First-principles data

InP [#186], I1-type BSF on (0001), spacing between periodic images d = 51 Å
functional: TASK on r2SCAN geometries
remark: not checked against measurements
computed band gap of the perfect crystal: 1.904 eV

alpha-quartz GeO₂, As at an interstitial site (Asᵢ), lowest-energy state along the hop path
functional: DFT-r2SCAN
remark: a rival form or path lies close; not checked against measurements
relaxation volume (charge state +3, electron reservoir at the VBM): 9.0 Å³
relaxation volume at charge +3, Fermi level at the bottom of the conduction band: 29.0 Å³

scission of chemisorbed CH₃NC(CH₃)NCH₂ into adsorbed CH₃NC(CH₃)NCH and adsorbed H on CsCl-type RuSi(110) with Ru/Si termination
functional: rev-vdW-DF2
remark: not checked against measurements
reaction energy at infinite separation of the adsorbed species: 0.46 eV

As-doped 4H-SiC (P6₃mc, 1.3×10²¹ cm⁻³, 2.78% of C sites substituted), periodically repeated neutral dopants, h site coordinated by 4 Si, r2SCAN lattice constants of the pristine host, site symmetry 3m, no SOC
functional: HSE06 on r2SCAN geometries
remark: not checked against measurements; another form is close in energy, and other methods may prefer it
energy of the lowest split conduction-band-edge level in the doped crystal relative to the undoped edge: -0.185 eV
lowest-sublevel spectral weight of the split conduction band minimum (CBM): 88 %
shift with doping of the next-to-lowest level of the split conduction band minimum (CBM): -0.016 eV
unfolded spectral weight of the second-lowest component of the split conduction band minimum: 9 %

the Σ3 (441)/(225)[1-10] asymmetric tilt grain boundary in bcc Ta
functional: DFT-PBEsol
remark: not checked against measurements; a lower structure may exist; may depend on the cell's size
work of separation: 4.61 J/m2

unsupported 8-cation-layer Hf₀.₅Zr₀.₅O₂ (001) slab cleaved from the monoclinic P21/c phase, 2 H₂O adsorbed on each side of the slab per 27 Å² cell, alternating Hf and Zr cation planes
functional: r2SCAN+rVV10
remark: not checked against measurements; sensitive to the arrangement of H; the k-mesh can miss a band edge
ionisation potential referenced to the higher of the two faces' vacuum levels: 6.50 eV
ionization potential (IP) at the face with the lower vacuum level: 6.20 eV
EA (higher-vacuum-level surface): 2.21 eV
χ (surface with lower E_vac): 1.90 eV
computed electronic band gap (counting any surface states): 4.29 eV

borophosphosilicate glass with three B and two P to 14 Si (modelled as Si28B6P4O75), one CO molecule, at one cell's bottleneck, centred 1.85 Å from the nearest atom of the undisturbed glass, closest contact C to O 2.43 Å, at the transition state
functional: r2SCAN+rVV10
remark: the glass is a bond-switching model; what the saddle joins is unconfirmed; the top is approximate, as no saddle converged
harmonic wavenumber ν̃ of the highest-frequency guest mode in a rigid glass matrix: 2130 cm⁻¹
2nd highest harmonic frequency from the guest-only partial Hessian: 370 cm⁻¹
3rd highest harmonic eigenfrequency of the guest with the glass immobilised: 280 cm⁻¹
4th highest harmonic normal-mode frequency of the gas species with the glass network fixed: 250 cm⁻¹
5th highest harmonic normal-mode frequency of the gas species with the glass network fixed: 200 cm⁻¹

P63mc ZnO containing 1.2×10²¹ cm⁻³ of Ti_Zn substitutional defects (2.78% of Zn sites), periodic neutral impurities, r2SCAN lattice of the undoped host, spin-orbit coupling neglected
functional: HSE06 on r2SCAN geometries
remark: not checked against measurements
mean energy of the lowest majority-spin Ti d level in the conduction band (above the valence band edge): 4.34 eV
bottom of the lowest majority-spin Ti d level in the conduction band (above the valence band edge): 4.32 eV
top of the lowest majority-spin Ti d level in the conduction band (above the valence band edge): 4.36 eV
occupancy of the lowest majority-spin Ti d resonance in the conduction band: 0.0 %
share on Ti of the lowest majority-spin Ti d level in the conduction band: 83 %

wurtzite AlN with Sc on 50% of the cation sites, (0001) film at -2% biaxial strain, one quasi-random Al24Sc24N48 cell, lowest unconstrained path found for polarization reversal in 48 formula units
functional: DFT-r2SCAN
remark: not checked against measurements
polarisation switching barrier: 58.6 meV per formula unit

(101)-oriented α-cristobalite SiO₂ with a single-silanol surface concentration of 4.9 × 10¹⁴ cm⁻², C atom (in C6H18N3Si; bonded to 3 H and N; one of 6 alike) of the adsorbed product of the step O-H* + SiH(NMe2)3 → O-Si(NMe2)3* + H2, coverage = 0.61/nm2
functional: r2SCAN+rVV10
remark: the product may have lower forms
minimum bond distance r_min(C–H): 1.09 angstrom
longest C–H bond: 1.10 angstrom
interatomic distance between bonded C and N atoms: 1.45 angstrom
height z (z = 0 at the top heavy atom of the adsorbate-free surface): 2.6 angstrom

zinc blende AlAs, P incorporated on the Al sublattice (P(Al)), charge-neutral
functional: DFT-r2SCAN
d(P–As) for the 4 closest As atoms: 2.53 angstrom
k_stretch(P–As) for the 4 nearest As atoms: 2.7 eV/Å²

wurtzite ZnO [P63mc], interstitial As
functional: DFT-HSE06
remark: a lower state may be missing; the host's gap may be too narrow; this method missed its lab check
ε(3+/+) − Ev: 1.96 eV
Ec − ε(3+/+): 0.58 eV
ε(+/0) − Ev: 2.14 eV
Ec − ε(+/0): 0.40 eV